MgAgCl3 (P-31m)
functional: DFT-r2SCAN
crystal density: 3.447 g/cm3
average nearest-neighbor distance: 2.496 angstrom
cell parameter a: 6.604 angstrom
unit cell dimension c: 6.084 angstrom
minimum distance from Ag to any other atom: 2.492 angstrom

Al1 Pd7 (I4/mmm), (001) biaxial strain, ε = -0.8%
functional: DFT-PBEsol
calculated Eg: 0.00 eV

Cd1 S1 (R3m), under uniaxial strain of -3% in the [1-100] direction
functional: PET-OMat-S+D3(BJ) (machine-learned potential)
strain energy: 3.072 meV atom⁻¹
σ_uniaxial (tensile > 0): -1.247 GPa

Au3 Sc2 Y1 (P4/mmm)
functional: PET-OMAD-S (machine-learned potential)
remark: without LO-TO splitting
maximum zone-center phonon frequency (no LO-TO splitting): 225 cm^-1

galena (PbS), (110) biaxial strain, ε = +1%
functional: DFT-r2SCAN
minimum optical phonon frequency ω_min at the Γ point (imaginary modes negative): -26.15 cm^-1

Nb1 Ni4 V1 (Pmmn)
functional: DFT-r2SCAN
electronic density of states near the Fermi level (within about 0.4 eV): 0.796 states/eV per atom

Bi1 Li3 O4 (I-43m)
functional: SevenNet-0 (machine-learned potential)
Voigt–Reuss–Hill shear modulus: 35.82 GPa
E_VRH: 93.09 GPa
C11: 103.1 GPa
C12: 64.61 GPa
C44: 54.26 GPa
Poisson's ratio (Voigt–Reuss–Hill average): 0.300

Au3 S1 Se3 V1 (R3m)
functional: PET-OMat-S+D3(BJ) (machine-learned potential)
C44: 13.47 GPa
Poisson's ratio (Voigt–Reuss–Hill average): 0.345
longitudinal sound velocity vl (polycrystalline): 2.569 km s⁻¹
polycrystalline transverse sound velocity: 1.250 km s⁻¹
Debye characteristic temperature from elastic data: 141.3 K

Ca2 Co1 N1 Pt1 (P4/mmm)
functional: PET-OMat-S (machine-learned potential)
volume per atom: 17.6 Å3/atom

VRh (Cmmm), -2.25% uniaxial strain along [010], other dimensions held
functional: MACE-MPA-0 (machine-learned potential)
strain energy: 8.530 meV atom⁻¹
σ_uniaxial (tensile > 0): -9.279 GPa

Cs2 I6 Rb1 Tl3 (C2/m), (001) biaxial strain, ε = -3.6%
functional: DFT-PBEsol
strain energy: 4.727 meV atom⁻¹
average in-plane stress (σxx + σyy)/2 (tensile > 0): -0.453 GPa

Cd1 Co1 F5 (Immm), ISPIN = 1
functional: DFT-HSE06
remark: doubtful: two programs disagree under PBEsol
cell parameter a: 3.706 angstrom